Computed values

* GaN(0001), with OH on three in four of the top Ga atoms and H2O on the rest, surface O atom (bonded to H and Ga; accepting an H bond from O, donating an H bond to Cl; 0.1 Å below the adsorbate-free surface's top heavy atom) beside the adsorbed product of the step O-H* + Si2Cl6 → O-Si(SiCl3)Cl2* + HCl (SiCl3 = trichlorosilyl), coverage 0.95 per nm²: r2SCAN+rVV10 (remark: the slab has an unscreened polarization field; the surface is metastable, as it has a lower form; the product may have lower forms) O–H bond length 0.96 Å, O–Ga bond length 1.84 Å, donated H-bond length (H···Cl) 2.38 Å, acceptor···H separation in the H bond accepted from O–H 1.68 Å
* aqueous cleavage of the Ge-O bond of Ge(GeH3)3-OH (a cluster model of germanium) by HF2⁻, 3 additional explicit water molecules, 1 M etchant, associative mechanism: ωB97M-V/SMD//B3LYP-D4 (remark: this method missed its lab check) electronic part (gas phase) of the Gibbs activation barrier at 25 °C -54.6 kJ/mol, vibrational zero-point term in the activation Gibbs energy at T = 25 °C 1.0 kJ/mol, thermal contribution to the activation enthalpy (excluding zero-point energy) at 25 °C 3.5 kJ/mol, entropy correction (-TΔS) to the Gibbs activation energy at 25 °C 48.3 kJ/mol